Simulation summary

formula, case, theory, remark, average H–Al ICOHP of added H bonded to 2 Al [eV], average covalent bond order ICOBI between H and Al for newly added H bonded to 2 Al
"initially bare Al(110), after adsorbing 17.8 H per nm²", 0.90 nm² cell, r2SCAN+rVV10, "a rebuilt layer, which a real surface needn't reach; from a provisional projection", -3.13, 0.40